First-principles data

## 3R-molybdenum diselenide, molybdenum antisite on the selenium site, crystallographic site 3a located at 0, 0, 0.42
hybrid DFT (HSE06) results
ε(+/0) − E_v: 0.10 eV
E_c − ε(+/0): 1.31 eV
ε(0/-) − E_v: 0.64 eV
E_c − ε(0/-): 0.77 eV

## BaY2Si2O7F2 (space group P-1), La on Ba's site
r2SCAN with HSE06 band edges results
ε(2-/3-) − E_v: 6.88 eV
E_c − ε(2-/3-): 0.05 eV

## copper indium telluride (space group I-42d), indium antisite on the copper site
hybrid DFT (HSE06) results
remark: further charges may be stable
ε(2+/0) − E_v: 0.81 eV
E_c − ε(2+/0): 0.22 eV

## amorphous InGaZnO4, Si on O's site, mean over sites
hybrid DFT (HSE06) results
remark: this method failed its lab check; a learned potential made the glass; only 1 of 6 sites gave a value
ε(0/-) − E_v: 3.72 eV
E_c − ε(0/-): -1.02 eV

## RbHfF5 (space group Cmce), tantalum atom occupying a hafnium lattice site
r2SCAN with HSE06 band edges results
ε(0/-) − E_v: 8.38 eV
E_c − ε(0/-): 0.73 eV

## rhombohedral LaAlO3 (space group R-3c), Mg on Al's site next to interstitial H
DFT (r2SCAN) results
remark: a level of Mg_Al–H_i may be missing
ε(0/2-) − E_v: 3.62 eV

## rock-salt magnesia, copper at an interstitial site
hybrid DFT (HSE06) results
remark: further charges may be stable
ε(2+/+) − E_v: 1.00 eV
E_c − ε(2+/+): 5.54 eV

## Cu2HfTe2Se (space group C2/m), Nb on Hf's site
hybrid DFT (HSE06) results
ε(0/-) − E_v: 0.74 eV
E_c − ε(0/-): 0.15 eV

## Y2SiO5 (space group P21/c), Fe on Y's site, site 4e at 0.03 0.13 0.23
r2SCAN with HSE06 band edges results
ε(3+/2+) − E_v: 0.15 eV
ε(2+/+) − E_v: 0.99 eV

## normal spinel Mg2TiO4 (space group Fd-3m), interstitial Ti
r2SCAN with HSE06 band edges results
ε(+/0) − E_v: 4.86 eV
E_c − ε(+/0): 1.44 eV
ε(0/-) − E_v: 5.49 eV
E_c − ε(0/-): 0.81 eV

## Cu2CdSiSe2S2 (space group C2), F on S's site
hybrid DFT (HSE06) results
ε(+/-) − E_v: 1.67 eV
E_c − ε(+/-): 0.20 eV

## calcium metavanadate (space group C2/m), vanadium antisite on the calcium site
DD-RSH-CAM results
remark: further charges may be stable
ε(3+/2+) − E_v: 0.87 eV
ε(+/-) − E_v: 4.19 eV
E_c − ε(+/-): 2.22 eV

## germanium monosulfide (space group P21/m), aluminum atom occupying a germanium lattice site
DD-RSH-CAM results
remark: further charges may be stable; The perfect crystal gains by a distortion that a defect or a carrier set off in another calculation, so it is probably unstable at 0 K, and these numbers are for the undistorted form
ε(+/-) − E_v: 0.14 eV
E_c − ε(+/-): 0.25 eV

## diamond-cubic germanium (space group Fd-3m), vacancy–vacancy complex (Vac(Ge)–Vac(Ge))
hybrid DFT (HSE06) results
ε(2-/3-) − E_v: 0.45 eV
E_c − ε(2-/3-): 0.30 eV
ε(3-/4-) − E_v: 0.65 eV
E_c − ε(3-/4-): 0.10 eV

## Ca2TiO4 (space group Pnma), nitrogen atom occupying an oxygen lattice site, on the 4c site with fractional coordinates (0.05, 0.25, 0.72)
hybrid DFT (HSE06) results
remark: further charges may be stable
ε(3+/2+) − E_v: 1.39 eV
E_c − ε(3+/2+): 4.44 eV
ε(2+/0) − E_v: 1.61 eV
E_c − ε(2+/0): 4.22 eV
ε(0/-) − E_v: 2.65 eV
E_c − ε(0/-): 3.18 eV

## chalcopyrite CuBSe2, hydrogen at an interstitial site
hybrid DFT (HSE06) results
ε(+/-) − E_v: 0.45 eV
E_c − ε(+/-): 1.94 eV

## TlDySe2 (space group R-3m), interstitial thallium
hybrid DFT (HSE06) results
remark: further charges may be stable; 4f levels left out
ε(+/0) − E_v: 0.99 eV
E_c − ε(+/0): 0.71 eV
ε(0/-) − E_v: 1.24 eV
E_c − ε(0/-): 0.46 eV

## cubic boron arsenide (space group F-43m), interstitial boron
r2SCAN with HSE06 band edges results
remark: further charges may be stable
ε(+/0) − E_v: 1.04 eV
E_c − ε(+/0): 0.79 eV
ε(0/-) − E_v: 1.23 eV
E_c − ε(0/-): 0.60 eV

## KC3O4N3 (space group C2/m), N vacancy, site 8j at 0.11 0.26 0.79
DD-RSH-CAM results
ε(+/0) − E_v: 0.24 eV
E_c − ε(+/0): 2.39 eV
ε(0/-) − E_v: 2.12 eV
E_c − ε(0/-): 0.51 eV

## Tl3BSe3 (space group P21/m), Si on B's site
DD-RSH-CAM results
remark: further charges may be stable
ε(+/-) − E_v: 0.81 eV
E_c − ε(+/-): 0.50 eV

## pyrochlore lanthanum hafnium oxide, niobium atom occupying a hafnium lattice site
r2SCAN with HSE06 band edges results
ε(+/0) − E_v: 4.33 eV
E_c − ε(+/0): 1.65 eV
ε(0/-) − E_v: 4.79 eV
E_c − ε(0/-): 1.19 eV
ε(-/2-) − E_v: 4.87 eV
E_c − ε(-/2-): 1.11 eV

## lithium triniobate (space group Cmcm), chlorine atom occupying an oxygen lattice site, on the 4c site with fractional coordinates (0, 0.92, 0.25)
r2SCAN with HSE06 band edges results
remark: further charges may be stable
ε(+/0) − E_v: 4.04 eV
E_c − ε(+/0): 0.11 eV

## BaAs2O6 (space group C2/c), interstitial barium
r2SCAN with HSE06 band edges results
remark: further charges may be stable
ε(2+/0) − E_v: 2.94 eV
E_c − ε(2+/0): 2.06 eV

## InAlSb2 (space group I-42d), Sb on In's site
DD-RSH-CAM results
remark: further charges may be stable
ε(2+/+) − E_v: 0.37 eV